r2SCAN+rVV10 run on HgCd3Se4 (Pmn21, no. 31), (010) facet finished: IP = 5.88 eV
r2SCAN+rVV10 run on GeAs2Se4 (R-3m), (0001) surface finished: IP = 5.37 eV
r²SCAN run on Ba3CaSn2O6 (P-3m1, no. 164), (0001) facet finished: IP = 3.62 eV
r2SCAN+rVV10 run on Cu2CdSiSe3S (Pmn21, no. 31), (010) facet finished: IP = 5.17 eV
r2SCAN+rVV10 run on chalcopyrite magnesium germanium arsenide, (110) facet finished: IP = 5.44 eV
r²SCAN run on InRuO4 (P21/c, no. 14), (11-1) facet finished: IP = 6.59 eV
r2SCAN+U run on Sr2NiMoO6 (I4/m), (100) surface finished: IP = 5.86 eV
r2SCAN+U+rVV10 run on O'3-sodium nickelate, (10-1) facet finished: IP = 4.80 eV
r2SCAN+rVV10 run on CsEuAsSe3 (P21/c), (100) surface finished: IP = 2.01 eV
r²SCAN run on cesium monouranate (I4/mmm, no. 139), (001) facet finished: IP = 3.34 eV
r2SCAN+U run on betaII-lithium manganese orthosilicate, (010) facet finished: IP = 5.05 eV
r²SCAN run on Sc18WMo2O36 (P-3), (0001) surface finished: IP = 6.95 eV
r²SCAN run on K2HfO3 (P63/mcm, no. 193), (11-20) facet finished: IP = 3.97 eV
r²SCAN run on Ba3SrNb2O9 (P63/m, no. 176), (10-14) facet finished: IP = 5.00 eV
r2SCAN+rVV10 run on ScInS3 (P-1, no. 2), (001) facet finished: IP = 6.78 eV
r²SCAN run on lithium orthotellurate (R-3, no. 148), (0001) facet finished: IP = 5.76 eV
r²SCAN run on Cs2HfO3 (Cmc21, no. 36), (100) facet finished: IP = 3.54 eV
r²SCAN run on ScAl3C3 (P63/mmc, no. 194), (10-10) facet finished: IP = 4.05 eV
r2SCAN+rVV10 run on AgIn2AsS2 (I-4m2), (001) surface finished: IP = 5.52 eV
r²SCAN run on Na2CdSnS4 (I-4), (100) surface finished: IP = 6.12 eV
r2SCAN+rVV10 run on Sb7(AsF6)F34 (P-1), (-111) surface finished: IP = 10.83 eV
r2SCAN+D4 run on AgCdBr3 (P21, no. 4), (101) facet finished: IP = 6.79 eV
r²SCAN run on BaSn(AsO4)2 (C2/m, no. 12), (11-2) facet finished: IP = 7.52 eV
r²SCAN run on lithium metaplumbate (C2/c, no. 15), (131) facet finished: IP = 5.94 eV